Simulation summary

r2SCAN shifted to the HSE06 gap + spin-orbit coupling predicts that TlSrYCl6 (P-31c) has a refractive index at long wavelengths of 1.74, an electronic permittivity of 3.02, a refractive index at 589 nm of 1.77, a birefringence at long wavelengths of 0.024, a birefringence at 589 nm of 0.025 and a Abbe number of 31.

r2SCAN shifted to the HSE06 gap gives AlF6NaPb (P-31c, trigonal) a refractive index at long wavelengths of 1.52, an electronic permittivity of 2.30, a refractive index at 589 nm of 1.53, a birefringence at long wavelengths of 0.001, a birefringence at 589 nm of 0.000 and a Abbe number of 52.

r2SCAN shifted to the HSE06 gap predicts that K3LiO8Se2 (P-3m1, trigonal) has a refractive index at long wavelengths of 1.63, an electronic permittivity of 2.66, a refractive index at 589 nm of 1.65, a birefringence at long wavelengths of 0.017, a birefringence at 589 nm of 0.018 and a Abbe number of 59.

r2SCAN shifted to the HSE06 gap gives HfN2Zn (I41/amd, tetragonal) a refractive index at long wavelengths of 2.77, an electronic permittivity of 7.69, a refractive index at 589 nm of 2.93, a birefringence at long wavelengths of 0.050, a birefringence at 589 nm of 0.048 and an onset of direct absorption at 1 per μm of 2.97 eV.

r2SCAN shifted to the HSE06 gap gives TlAc(PO4)2 (R-3) a refractive index at long wavelengths of 1.85, an electronic permittivity of 3.42, a refractive index at 589 nm of 1.88, a birefringence at long wavelengths of 0.009, a birefringence at 589 nm of 0.013 and a Abbe number of 41.

r2SCAN+rVV10 shifted to the HSE06 gap gives PSbSr2Zn (P21/m, monoclinic) a refractive index at long wavelengths of 2.98, an electronic permittivity of 8.87, a refractive index at 589 nm of 4.05, a birefringence at long wavelengths of 0.477, a birefringence at 589 nm of 1.194 and an onset of direct absorption at 1 per μm of 1.76 eV.

r2SCAN shifted to the HSE06 gap gives B3H2Na3O7 (Pnma, orthorhombic) a refractive index at long wavelengths of 1.51, an electronic permittivity of 2.28, a refractive index at 589 nm of 1.52, a birefringence at long wavelengths of 0.072, a birefringence at 589 nm of 0.074 and a Abbe number of 76.

r2SCAN shifted to the HSE06 gap gives F5GaRb2 (P4/mmm, tetragonal) a refractive index at long wavelengths of 1.40, an electronic permittivity of 1.95, a refractive index at 589 nm of 1.40, a birefringence at long wavelengths of 0.002, a birefringence at 589 nm of 0.002 and a Abbe number of 100.

r2SCAN shifted to the HSE06 gap predicts that Cr2Na2S6Ti (C2/m, monoclinic) has a refractive index at long wavelengths of 2.78, an electronic permittivity of 7.72, a refractive index at 589 nm of 3.99, a birefringence at long wavelengths of 0.528, a birefringence at 589 nm of 2.181 and an onset of direct absorption at 1 per μm of 1.94 eV.

r2SCAN+rVV10 shifted to the HSE06 gap predicts that Ag2As2K3Rb (Pm, monoclinic) has a refractive index at long wavelengths of 2.57, an electronic permittivity of 6.63, a refractive index at 589 nm of 3.24, a birefringence at long wavelengths of 0.421, a birefringence at 589 nm of 0.976 and an onset of direct absorption at 1 per μm of 2.15 eV.

r2SCAN+rVV10 shifted to the HSE06 gap gives As2Ba3S8 (R-3m, rhombohedral) a refractive index at long wavelengths of 2.36, an electronic permittivity of 5.56, a refractive index at 589 nm of 2.55, a birefringence at long wavelengths of 0.100, a birefringence at 589 nm of 0.225 and an onset of direct absorption at 1 per μm of 2.35 eV.

r2SCAN+rVV10 shifted to the HSE06 gap predicts that orthorhombic iridium hexafluoride has a refractive index at long wavelengths of 1.86, an electronic permittivity of 3.47, a refractive index at 589 nm of 1.95, a birefringence at long wavelengths of 0.005, a birefringence at 589 nm of 0.012 and a Abbe number of 11.

r2SCAN shifted to the HSE06 gap predicts that AgK3Np2O9 (P-3m1, trigonal) has a refractive index at long wavelengths of 2.29, an electronic permittivity of 5.26, a refractive index at 589 nm of 2.50, a birefringence at long wavelengths of 0.057, a birefringence at 589 nm of 0.107 and an onset of direct absorption at 1 per μm of 2.51 eV.

r2SCAN shifted to the HSE06 gap + spin-orbit coupling gives Bi4CsF13 (I-4, tetragonal) a refractive index at long wavelengths of 1.76, an electronic permittivity of 3.10, a refractive index at 589 nm of 1.79, a birefringence at long wavelengths of 0.003, a birefringence at 589 nm of 0.002 and a Abbe number of 38.

r2SCAN+rVV10 shifted to the HSE06 gap predicts that CoAu3(NH3)6(CN)6·2H2O (P-1) has a refractive index at long wavelengths of 1.82, an electronic permittivity of 3.33, a refractive index at 589 nm of 1.88, a birefringence at long wavelengths of 0.087, a birefringence at 589 nm of 0.090 and a Abbe number of 20.

r2SCAN+rVV10 shifted to the HSE06 gap predicts that ZnGa2TeSe3 (P1) has a refractive index at long wavelengths of 2.70, an electronic permittivity of 7.32, a refractive index at 589 nm of 2.99, a birefringence at long wavelengths of 0.039, a birefringence at 589 nm of 0.100 and an onset of direct absorption at 1 per μm of 2.37 eV.

r2SCAN+rVV10 shifted to the HSE06 gap gives CsNbS3 (P21/m, monoclinic) a refractive index at long wavelengths of 2.53, an electronic permittivity of 6.39, a refractive index at 589 nm of 3.04, a birefringence at long wavelengths of 0.571, a birefringence at 589 nm of 1.394 and an onset of direct absorption at 1 per μm of 1.55 eV.

r2SCAN+rVV10 shifted to the HSE06 gap predicts that GdTa6Cl18 (R-3) has a refractive index at long wavelengths of 2.32, an electronic permittivity of 5.39, a refractive index at 589 nm of 1.74, a birefringence at long wavelengths of 0.001, a birefringence at 589 nm of 0.097 and an onset of direct absorption at 1 per μm of 1.84 eV.

r2SCAN shifted to the HSE06 gap gives O12Pm6U (R-3, rhombohedral) a refractive index at long wavelengths of 1.98, an electronic permittivity of 3.93, a refractive index at 589 nm of 2.02, a birefringence at long wavelengths of 0.046, a birefringence at 589 nm of 0.049 and a Abbe number of 36.

r2SCAN+rVV10 shifted to the HSE06 gap gives FH3O4S (Pnma, orthorhombic) a refractive index at long wavelengths of 1.51, an electronic permittivity of 2.28, a refractive index at 589 nm of 1.52, a birefringence at long wavelengths of 0.040, a birefringence at 589 nm of 0.041 and a Abbe number of 92.

r2SCAN+rVV10 shifted to the HSE06 gap gives C14H16CdN2O6S (C2/c, monoclinic) a refractive index at long wavelengths of 1.85, an electronic permittivity of 3.41, a refractive index at 589 nm of 1.92, a birefringence at long wavelengths of 0.425, a birefringence at 589 nm of 0.527 and a Abbe number of 14.

r2SCAN+U shifted to the HSE06 gap predicts that CoFeO8P2 (P21/m, monoclinic) has a refractive index at long wavelengths of 1.93, an electronic permittivity of 3.72, a refractive index at 589 nm of 2.04, a birefringence at long wavelengths of 0.260, a birefringence at 589 nm of 0.386 and a Abbe number of 7.9.

r2SCAN+rVV10 shifted to the HSE06 gap gives Dy2Rb3Se6Sm (C2/m, monoclinic) a refractive index at long wavelengths of 2.27, an electronic permittivity of 5.15, a refractive index at 589 nm of 2.42, a birefringence at long wavelengths of 0.111, a birefringence at 589 nm of 0.154 and a Abbe number of 11.

r2SCAN+rVV10 shifted to the HSE06 gap predicts that C14H13NO7 (P21, monoclinic) has a refractive index at long wavelengths of 1.80, an electronic permittivity of 3.23, a refractive index at 589 nm of 1.89, a birefringence at long wavelengths of 0.327, a birefringence at 589 nm of 0.413 and a Abbe number of 9.6.

r2SCAN+rVV10 shifted to the HSE06 gap gives F4GeMg (C2, monoclinic) a refractive index at long wavelengths of 1.57, an electronic permittivity of 2.46, a refractive index at 589 nm of 1.59, a birefringence at long wavelengths of 0.064, a birefringence at 589 nm of 0.077 and a Abbe number of 36.

r2SCAN+rVV10 shifted to the HSE06 gap predicts that As2HO6P (P21/c, monoclinic) has a refractive index at long wavelengths of 1.78, an electronic permittivity of 3.16, a refractive index at 589 nm of 1.81, a birefringence at long wavelengths of 0.036, a birefringence at 589 nm of 0.040 and a Abbe number of 38.

r2SCAN+rVV10 shifted to the HSE06 gap gives O7P4Se (P-1, triclinic) a refractive index at long wavelengths of 1.82, an electronic permittivity of 3.30, a refractive index at 589 nm of 1.86, a birefringence at long wavelengths of 0.234, a birefringence at 589 nm of 0.266 and a Abbe number of 28.

r2SCAN+rVV10 shifted to the HSE06 gap predicts that C4H12F2Ga2N2O8P2 (P-1, triclinic) has a refractive index at long wavelengths of 1.61, an electronic permittivity of 2.60, a refractive index at 589 nm of 1.62, a birefringence at long wavelengths of 0.011, a birefringence at 589 nm of 0.011 and a Abbe number of 82.

r2SCAN+rVV10 shifted to the HSE06 gap predicts that BaCuLaSSeTe (Pnma, orthorhombic) has a refractive index at long wavelengths of 2.73, an electronic permittivity of 7.45, a refractive index at 589 nm of 3.14, a birefringence at long wavelengths of 0.011, a birefringence at 589 nm of 0.118 and an onset of direct absorption at 1 per μm of 1.90 eV.

r2SCAN shifted to the HSE06 gap predicts that zinc orthoarsenate (Zn3(AsO4)2) (C2/c, monoclinic) has a refractive index at long wavelengths of 1.73, an electronic permittivity of 2.99, a refractive index at 589 nm of 1.75, a birefringence at long wavelengths of 0.015, a birefringence at 589 nm of 0.016 and a Abbe number of 43.

r2SCAN+rVV10 shifted to the HSE06 gap predicts that I3PZn3 (Pm, monoclinic) has a refractive index at long wavelengths of 2.34, an electronic permittivity of 5.48, a refractive index at 589 nm of 2.47, a birefringence at long wavelengths of 0.025, a birefringence at 589 nm of 0.025 and a Abbe number of 13.

r2SCAN shifted to the HSE06 gap predicts that AsClCu2O4 (P21/m, monoclinic) has a refractive index at long wavelengths of 1.94, an electronic permittivity of 3.77, a refractive index at 589 nm of 2.01, a birefringence at long wavelengths of 0.113, a birefringence at 589 nm of 0.138 and a Abbe number of 17.